Calculated properties

Compound  Space group  Case  Functional  Remark  Quadrupole coupling eQVzz/h of ⁶⁹Ga [MHz]  Field-gradient asymmetry η  Net spin on the atom (in its Voronoi cell) [electrons]  Net s spin on the atom (in its PAW sphere) [electrons]  Net p spin on the atom (in its PAW sphere) [electrons]  Net d spin on the atom (in its PAW sphere) [electrons]
wurtzite GaN  -  Tiᵢ center, charge +1, spin 3/2, about C3v symmetry, nucleus: Ga with 4 N at 1.95 to 1.96 Å, 3.8 Å from the atom with the most spin, mean of 3 alike  hybrid DFT (HSE06)  the ground state is unsure  -2.24  0.77  0.009  0.003  0.003  0.001
Ga1 In1 O4 Zn1  P2/m, No. 10  V_Zn–Al_Zn complex, Ga and Zn ordered in rows, charge 0, spin 1/2, about C1 symmetry, nucleus: Ga with 4 O at 1.87 to 1.88 Å, 2.36 Å from the atom with the most spin  hybrid DFT (HSE06)  this charge is never the stable one  -10.9  0.58  -0.006  -0.004  -0.006  0.002